DFT results

crystal; case; method; ZPE contribution to E_a (from the adsorbed state) [eV]; vibrational zero-point contribution to the saddle-point energy relative to the reactants at infinite separation [eV]; ΔE_ZPE for reactant adsorption before reaction [eV]; ΔE_ZPE of reaction, separated products minus separated reactants [eV]
(101) face of α-cristobalite (SiO2) bearing 4.9 single silanols (≡Si–OH) per square nanometre; "reaction O-Ti(OEt)3* + H → O-Ti(OEt)2* + EtOH (ligand's removal by a hydrogen atom; following O-H* + Ti(OEt)4 → O-Ti(OEt)3* + EtOH; the grafted Ti is bonded to one O of the surface), 1.63 nm² cell"; r2SCAN+rVV10; 0.06; 0.11; 0.04; 0.26